SrCo4Ge6, (001)-cut slab, around 8 Å in thickness, indices relative to the ordered structure's axes / MGGAC / conduction band minimum below the vacuum level: 4.56 eV
In3Al2Sb5 (space group R3m), (11-20) surface, 6.8 Å film / r2SCAN / conduction band minimum below the vacuum level: 4.53 eV
Ga2AlAsTe3 (space group Cm, no. 8), (0 1 0) surface plane, slab thickness = 6.1 Å / r2SCAN / conduction band minimum below the vacuum level: 4.59 eV
ZrPtSSe3 (space group Pm, no. 6), ultrathin sheet, 3 layers thick / HSE06+D3 (remark: doubtful) / conduction band minimum below the vacuum level: 4.59 eV
ordered LiBr0.5I0.5 (space group I-42d, no. 122), (1 1 0) surface plane, slab thickness = 10.7 Å / LDA / conduction band minimum below the vacuum level: 2.52 eV
HgZn4STe4 (space group R3m), (11-20) surface, 6.4 Å film / EV93 / conduction band minimum below the vacuum level: 3.25 eV
KCO2H (space group Cmcm, no. 63), (1 0 0) surface plane, slab thickness = 8.8 Å / HISS / conduction band minimum below the vacuum level: 1.65 eV
MgPb3S2Se2 (space group R3m, no. 160), (11-20) surface plane, slab thickness = 8.2 Å / PBEsol / conduction band minimum below the vacuum level: 3.38 eV